DFT results

Within PET-OMAD-S (machine-learned potential), PbSn4Se5 [I4/mmm] (remark: without LO-TO splitting) is found to have a top zone-centre optical mode of 134 cm⁻¹.